Calculated properties

| compound | symmetry | theory | result |
|---|---|---|---|
| C4H3N3O4 | P21/c | hybrid DFT (HSE06) | calculated direct band gap 3.93 eV; calculated band gap with SOC 3.80 eV |
| BaLaMnTe₄ | P2₁/m | hybrid DFT (HSE06) | calculated direct band gap 0.76 eV |
| NiSi(BO₃)₂ | R-3 | hybrid DFT (HSE06) | calculated direct band gap 5.93 eV |
| SeO₂ | Cc | hybrid DFT (HSE06) | calculated direct band gap 4.70 eV; calculated band gap with SOC 4.38 eV |
| TlPbMnCl₅ | C2/c | hybrid DFT (HSE06) | calculated direct band gap 4.78 eV; calculated band gap with SOC 4.12 eV |
| Cs₃Sr₂USe₆ | C2/m | hybrid DFT (HSE06) | calculated direct band gap 2.37 eV |
| cubic SrZrO₃ | - | hybrid DFT (HSE06) | calculated direct band gap 5.27 eV; calculated band gap with SOC 4.84 eV |
| C₄H₅N | Pnma | hybrid DFT (HSE06) | calculated direct band gap 5.19 eV; calculated band gap with SOC 5.19 eV |
| C4H8Cl4O2Te | Cmcm | hybrid DFT (HSE06) | calculated direct band gap 3.77 eV; calculated band gap with SOC 3.52 eV; calculated min. direct gap (incl. SOC) 3.56 eV |
| FrWCl₆ | C2/c | hybrid DFT (HSE06) | calculated direct band gap 1.33 eV |
| AmMgH₄ | Cmc2₁ | hybrid DFT (HSE06) | calculated direct band gap 0.98 eV |
| K2HgI3Br | Ama2 | r2SCAN+rVV10 | calculated direct band gap 2.86 eV; calculated band gap with SOC 2.60 eV |